DFT results

Task: estimate the r2SCAN meta-GGA result for tetragonal Y2PdZn3Al4 (P-4m2).
Answer: formation enthalpy -0.55 eV per atom

Task: estimate the r2SCAN meta-GGA result for monoclinic Na2MnTi2Se6 (C2/m).
Answer: conduction-band effective mass along b 0.98 m0, effective electron mass at 4° to the a direction 1.2 m0 and me* (4° from c*) 6.8 m0

Task: estimate the r2SCAN+rVV10 result for C5H8NO4Tl (P21).
Answer: stiffness matrix element C46 0.2 GPa

Task: estimate the r2SCAN meta-GGA result for V6FeGe (Pm-3).
Answer: K0 186 GPa

Q: What does r2SCAN meta-GGA give for tetragonal Sr4InO5 (I4) (remark: metallic, and in good metals electrons carry most of the heat)?
A: The ratio of bulk modulus to shear modulus is 1.95, the compressional wave velocity is 5.31 km/s, the transverse wave speed cT is 2.93 km/s, the mean acoustic wave velocity is 3.26 km/s, the Debye temperature is 379 K and the theoretical minimum κL is 0.95 W m⁻¹ K⁻¹.

Task: estimate the r2SCAN meta-GGA result for rhombohedral Sr3ZnPdO6 (R-3c).
Answer: Zn NQCC (absolute value) 11.5 MHz, frequency of the uppermost Zn NQR line 3.44 MHz, electric field gradient (EFG) Vzz at oxygen nuclei 10.4 ×10²¹ V/m², EFG asymmetry (O) 0.44, O NQCC (absolute value) 6.42 MHz and frequency of the uppermost O NQR line 1.86 MHz

Task: estimate the r2SCAN meta-GGA result for orthorhombic ordered Ba0.5Sr0.5Pd (Pmc21).
Answer: R at λ = 450 nm 41 %, R at λ = 550 nm 40 %, R at λ = 633 nm 44 % and R at λ = 650 nm 46 %

Task: estimate the r2SCAN meta-GGA result for monoclinic Nb6Ru5Pt (C2/m).
Answer: L* 83, a* 0.00, colour coordinate b* 1 and C* value in CIELAB color space 1

Q: What does r2SCAN+U give for monoclinic Ba2LaMoO6 (C2/m)?
A: The ΔE to next VB (same spin) is 1.56 eV.

Task: estimate the r2SCAN+rVV10 result for (Br5)(AsF6) (C2/c).
Answer: energy separation between the two highest valence bands 0.16 eV

Q: What does r2SCAN+rVV10 give for monoclinic YCuTe2 (P2/m)?
A: The electron band mass is 0.31 m0.

Q: What does r2SCAN meta-GGA give for trigonal LaAlMoO6 (P312)?
A: The formation enthalpy is -2.94 eV per atom.

Task: estimate the r2SCAN+U result for NiSn3(PO4)4 (Pm).
Answer: ρ_calc 4.38 g/cm^3

Task: estimate the r2SCAN meta-GGA result for monoclinic CsAlF4·2H2O (C2/c).
Answer: electron occupation of the 1s subshell per hydrogen atom 0.4, barycentre of the filled part of the H 1s band referenced to the valence band edge Ev -6.09 eV, electron occupation of the 2p subshell per fluorine atom 5.7 and barycentre of the filled part of the F 2p band referenced to the valence band edge Ev -1.52 eV

Task: estimate the r2SCAN meta-GGA result for cubic WFe4Pt (F-43m).
Answer: W magnetic moment -1.02 Bohr magnetons, Fe magnetic moment 2.54 Bohr magnetons and Pt magnetic moment 0.13 Bohr magnetons

Task: estimate the r2SCAN meta-GGA result for Mg2Ni12P7 (P-6).
Answer: L* 76, a* 0.00, colour coordinate b* 8 and C* value in CIELAB color space 8

Q: What does r2SCAN meta-GGA give for CaPt3Al6 (P21/m)?
A: The formation enthalpy is -0.91 eV per atom.

Q: What does r2SCAN meta-GGA give for monoclinic CaAu3Sn2 (C2/m)?
A: The V/N is 22.1 Å³ per atom.

Q: What does r2SCAN meta-GGA give for monoclinic Gd2ZnGa3 (Cm)?
A: The N_5d(EF) of Gd in states/(eV·Gd atom) is 0.38, the N_4f(EF) of Gd in states/(eV·Gd atom) is 0.020, the N_3d(EF) of Zn in states/(eV·Zn atom) is 0.008, the N_4s(EF) of Ga in states/(eV·Ga atom) is 0.014 and the N_4p(EF) of Ga in states/(eV·Ga atom) is 0.13.

Q: What does r2SCAN meta-GGA give for tetragonal ScZn2Ge (P4/mmm)?
A: The density of states at the Fermi level is 0.26 per eV per atom.

Q: What does HSE06 hybrid DFT give for cubic Ra2LuIrO6 (Fm-3m)?
A: The computed smallest valence-to-conduction band separation at the same k-point is 1.13 eV.

Q: What does r2SCAN meta-GGA give for tetragonal Hf4Rh3Zn (I4/mmm)?
A: The electron occupation of the 5d subshell per hafnium atom is 3.0, the Hf 5d-band center vs. EF (occupied states) is -2.86 eV, the electron occupation of the 4d subshell per rhodium atom is 8.3, the Rh 4d-band center vs. EF (occupied states) is -3.31 eV, the electron occupation of the 3d subshell per zinc atom is 9.9 and the Zn 3d-band center vs. EF (occupied states) is -7.73 eV.

Q: What does r2SCAN meta-GGA give for monoclinic TiPdAu6 (C2/m)?
A: The formation enthalpy is -0.21 eV per atom.

Task: estimate the r2SCAN+U result for tetragonal Sr3CrSbO7 (I4mm).
Answer: electron band mass 0.62 m0